When Li on Ge's site in diamond-cubic Ge (space group Fd-3m) (charge -3, Li relaxed off the site, like an interstitial beside a vacancy) is calculated with HSE06 (remark: rough, as its electronic state depends on the k-points; rough, as an atom is too loosely held to be harmonic), the Li–Ge bond-stretching force constant k (3 closest Ge among the neighbours of Li and of its original site) is 2.7 eV/Å², the k_stretch(Li–Ge) for the 4th–6th closest Ge to Li among those adjacent to it or to its initial site is 1.5 eV/Å², the k_stretch(Li–Ge) for the 7th–8th closest Ge to Li among those adjacent to it or to its initial site is 0.4 eV/Å², the Li–Ge bond-stretching force constant (9th closest Ge atom among the neighbours of Li and of its original site) is 0.2 eV/Å² and the k_stretch(Li–Ge) for the 10th–12th closest Ge to Li among those adjacent to it or to its initial site is 0.0 eV/Å².